Simulation summary

Calculations on P substituting for Se in GeSSe (P3m1) (1 in 9) with PET-MAD-S 1.6+D3(BJ) (machine-learned potential) yield a ΔE<sub>sub</sub> of 1.7 eV.
Calculations on a Sb dopant on a Si site in SmMn<sub>2</sub>Si<sub>2</sub> (I4/mmm) (sublattice concentration 1/10) with PBEsol yield a ΔE<sub>sub</sub> of 0.8 eV.
With PBE+D3(BJ), we obtain for a Nb dopant on a Mo site in TaMoS<sub>4</sub> (P-6m2) (biaxial ε<sub>∥</sub> = -1.2% on (0001), doping level 1/4) a ΔE<sub>sub</sub> of -0.4 eV.
Calculations on a substitutional Zn atom in nickel (Ni) (Fm-3m) (sublattice concentration 1/27) with PET-OMat-S (machine-learned potential) yield a ΔE<sub>sub</sub> of -0.4 eV.
With PBEsol, we obtain for an As dopant on a Sb site in SrCuSb (P6<sub>3</sub>/mmc) (sublattice concentration 1/8) (remark: doubtful) a ΔE<sub>sub</sub> of -0.2 eV.
With LDA, we obtain for a Ga dopant on an Al site (next to 1 As and 3 P) in Al<sub>2</sub>PAs (Cm) (-3.6% biaxial strain in the (11-20) plane (cubic {110}), 1 in 18 substituted) (remark: doubtful: it includes the strain energy of another functional's geometry) a ΔE<sub>sub</sub> of 0.4 eV.
Calculations on a vanadium dopant on a Ga site in gallium fluoride (GaF<sub>3</sub>) (R-3c) (sublattice concentration 1/8) with LDA (remark: doubtful: it includes the strain energy of another functional's geometry) yield a ΔE<sub>sub</sub> of -0.7 eV.
Calculations on Br substituting for Se in SnGe2SeTe2 (P3m1) (1 in 4) with r²SCAN+rVV10 (remark: doubtful: it includes the strain energy of another functional's geometry) yield a ΔE<sub>sub</sub> of 0.5 eV.
Calculations on a Ni dopant on a Co site in fluorite-type cobalt disilicide (sublattice concentration 1/8) with MACE-MPA-0 (machine-learned potential) yield a ΔE<sub>sub</sub> of 0.1 eV.
Calculations on a Fe dopant on a Mo site (next to 6 Se) in MoSSe (P-6m2) (sublattice concentration 1/8) with rev-vdW-DF2 yield a ΔE<sub>sub</sub> of 2.2 eV.
With SCAN, we obtain for a Se dopant on a Br site in In<sub>2</sub>BrI (Amm2) (sublattice concentration 1/6) (remark: doubtful: it includes the strain energy of another functional's geometry) a ΔE<sub>sub</sub> of 1.5 eV.
Calculations on a Zn dopant on a B site in α-lithium boron nitride (sublattice concentration 1/4) with r2SCAN yield a ΔE<sub>sub</sub> of 5.4 eV.
With MACE-MPA-0 (machine-learned potential), we obtain for Au substituting for Co in B20 CoSi (P213) (1 in 16) a ΔE<sub>sub</sub> of 3.0 eV.
Calculations on a P dopant on an As site in proustite (silver thioarsenite) (sublattice concentration 1/4) with PET-OMat-S (machine-learned potential) (remark: doubtful: it relaxed to a cell whose proportions differ from the given one's by over 8%) yield a ΔE<sub>sub</sub> of 0.0 eV.
Calculations on Pb substituting for In in AuAg9In2 (P4/mmm) (1 in 4) with MACE-MPA-0 (machine-learned potential) yield a ΔE<sub>sub</sub> of 0.6 eV.
With PBE+D3(BJ), we obtain for a Sn dopant on a Ga site in IGZO (InGaZnO<sub>4</sub>) (R3m) (sublattice concentration 1/4) (remark: doubtful: it includes the strain energy of another functional's geometry) a ΔE<sub>sub</sub> of 2.0 eV.